With DFT (LDA), we obtain for WRu in Pm-3m (remark: doubtful: the cell is unstable against strain in DFT) an elastic constant C11 of -5.77 GPa, an elastic constant C12 of 501.3 GPa and an elastic constant C44 of 93.82 GPa.
Calculations on In2Al4PSb5 in Cm with DFT-PBEsol yield an electron band mass of 0.06 mₑ.